AlNaTe₂ (I4/mcm) by DFT-HSE06 => calculated minimum direct band gap 2.06 eV, calculated band-gap energy (incl. SOC) 1.96 eV
CrGe₃Mo₄ (I4/mcm) by DFT-r2SCAN => maximum local moment m_max 2.55 μB, volume magnetization μ_0M 0.00 T, magnitude of the spin polarisation P at the Fermi energy 0.00 %, lowest energy among non-FM spin configurations, referenced to FM -377 meV per magnetic atom
C₃O₆Sc₈ (P3̄1m) by DFT-HSE06 => calculated minimum direct band gap 1.56 eV
CaO (Fm3̄m) by DFT-r2SCAN => crystallographic density D_x 3.24 g/cc, energy relative to competing phases 96 meV/atom, cohesive energy (E_coh) 5.58 eV atom⁻¹ [expt.: CaO (cubic, Fm-3m): density = 3.34 g/cm³ (298 K), cohesive energy = 5.5045 eV per atom (0 K)]